We ran DFT-r2SCAN on ordered Sn₀.₃₁₂₅Ge₀.₆₈₇₅ (Pm, monoclinic) (-0.8% biaxial strain in the (001) plane) and found that its energy difference ΔE with respect to the unstrained lattice is 1.710 meV/atom and its average in-plane stress (tensile positive) is -1.140 GPa.

We ran DFT-PBE on Ni₃SSe₂ (P3m1, trigonal) and found that its enthalpy of formation is -0.2 eV per atom.